Simulation summary

zirconium(IV) selenide (ZrSe2) (space group P6_3/mmc, #194) was studied in SCAN (remark: doubtful: it includes the strain energy of another functional's geometry), where its energy relative to the R-3m structure equals 163.6 meV/atom. ordered BaSe0.5Te0.5 (space group P4/mmm, #123) was studied in r²SCAN, where its energy relative to the R-3m structure equals 24.56 meV/atom. Within r²SCAN, NaN3 (space group R-3m) (started as R3m) is found to have an energy relative to the R-3m structure of -0.19 meV/atom. Within AM05, ordered CaSe0.5Te0.5 (space group P4/mmm, #123) (remark: doubtful: it includes the strain energy of another functional's geometry) is found to have an energy relative to the R-3m structure of 26.81 meV/atom. Within PBEsol, ordered MgS0.5Se0.5 (space group P3m1, #156) is found to have an energy relative to the R-3m structure of 53.34 meV/atom. MgCdO2 (space group Pmmn) was studied in SCAN, where its energy relative to the R-3m structure equals 12.73 meV/atom. silicon monophosphide (SiP) (space group P6_3/mmc, #194) was studied in LDA (remark: doubtful: it includes the strain energy of another functional's geometry), where its energy relative to the R-3m structure equals 119.9 meV/atom. boron monoselenide (BSe) (space group P-3m1, #164) was studied in r²SCAN+rVV10, where its energy relative to the R-3m structure equals 3.12 meV/atom. yttrium hypocarbide (Y2C) (space group P-3m1, #164) was studied in LDA (remark: doubtful: it includes the strain energy of another functional's geometry), where its energy relative to the R-3m structure equals 20.50 meV/atom. silver thioaluminate (AgAlS2) (space group P3m1, #156) was studied in LDA (remark: doubtful: it includes the strain energy of another functional's geometry), where its energy relative to the R-3m structure equals 10.28 meV/atom. Within r²SCAN, ordered BaS0.5Te0.5 (space group R3m, #160) is found to have an energy relative to the R-3m structure of 60.90 meV/atom. Within HSE06+D3(BJ), Sb2S2Te (space group R3m, #160) (remark: doubtful: it includes the strain energy of another functional's geometry) is found to have an energy relative to the R-3m structure of -67.30 meV/atom. SrCaO2 (space group P4/mmm) was studied in rigid-ion Morse (force field), where its energy relative to the R-3m structure equals 34.55 meV/atom. ordered SrSe0.5Te0.5 (space group P4/mmm, #123) was studied in HSE06 (remark: doubtful: it includes the strain energy of another functional's geometry), where its energy relative to the R-3m structure equals 24.89 meV/atom.